4H-zinc monosulfide (space group No. 186), initially P63mc, polymorph 1 / PBE+D4 (remark: doubtful: it includes the strain energy of another functional's geometry) / E_form -0.94 eV per atom; vs experimental value: ZnS (zinc blende, F-43m): formation enthalpy -49.2 kcal/mol, or -1.07 eV/atom (298 K)
Ni3Pb2S2 (space group R-3m) / vdW-DF2 / E_form -0.35 eV per atom
LaO8ScTa2 (space group No. 5) / MACE-MPA-0+D3(BJ) (machine-learned potential) / E_form -3.37 eV per atom
TeSiO4 (space group Cmmm) / SevenNet-l3i5 (machine-learned potential) / E_form -1.54 eV per atom
HfO6TiW (space group No. 44) / PBE / E_form -2.53 eV per atom
NiCu3Al4 (space group P4/mmm) / PET-OMat-S (machine-learned potential) / E_form -0.30 eV per atom
CdO2Sn (space group No. 129) / LDA / E_form -1.09 eV per atom
ZrSiC2 (space group R3m) / BLYP / E_form -0.13 eV per atom